Calculated properties

When the (60-61) surface plane of hexagonal Nb2MoCN2 (space group P-6m2) is calculated with r2SCAN meta-GGA, the surface energy is 3.07 J m⁻². When the (010) surface plane of orthorhombic SrCa2Be2ZnSi3 (space group Cmcm) is calculated with DFT-LDA, the surface energy is 1.17 J m⁻². When the (102) surface plane of tetragonal CuMnSe2 (space group I-42d) is calculated with r2SCAN meta-GGA, the surface energy is 0.48 J m⁻². We ran r2SCAN meta-GGA on the (10-14) surface plane of rhombohedral In2O3 and found that its surface energy is 1.51 J m⁻². We ran DFT (PBEsol) on the (10-3) surface plane of monoclinic TiMo7N12 (space group Cm) and found that its surface energy is 1.98 J m⁻². When the (203) surface plane of tetragonal MnFe3N4 (space group P-4m2) is calculated with r2SCAN meta-GGA, the surface energy is 1.47 J m⁻². We ran r2SCAN meta-GGA on the (001) surface plane of tetragonal Nb2Ni8TlBi2 (space group I4/mmm) (treated as non-magnetic) and found that its surface energy is 0.23 J m⁻². We ran r2SCAN meta-GGA on the (001) surface of SrLa2Ga2O7 (space group Ama2) (remark: may be polar) and found that its surface energy is 1.30 J m⁻². We ran r2SCAN meta-GGA on the (11-1) surface plane of monoclinic AgCd11Zn4Te15F (space group Cm) and found that its surface energy is 0.23 J m⁻². We ran r²SCAN+rVV10 on the (10-11) surface plane of rhombohedral Be4ON2 (space group R3m) and found that its surface energy is 1.81 J m⁻². We ran r2SCAN meta-GGA on the (100) surface plane of cubic Mg17Cd12 (space group I-43m) and found that its surface energy is 0.55 J m⁻². We ran r2SCAN meta-GGA on the (100) surface plane of orthorhombic TlRh2O4 (space group Pnma) (remark: perhaps lowered by a distortion) and found that its surface energy is 0.61 J m⁻². When the (100) surface of Na2MgSnSi4O12 (space group P2/c) is calculated with r2SCAN meta-GGA, the surface energy is 1.41 J m⁻². We ran r2SCAN meta-GGA on the (10-10) surface plane of trigonal YAgScGaO5 (space group P31m) and found that its surface energy is 1.11 J m⁻². We ran r2SCAN meta-GGA on the (221) surface plane of L12 HfAl3 and found that its surface energy is 1.41 J m⁻². We ran r2SCAN meta-GGA on the (001) surface plane of tetragonal RbSc3Ru2Sn (space group I4/mmm) and found that its surface energy is 0.09 J m⁻².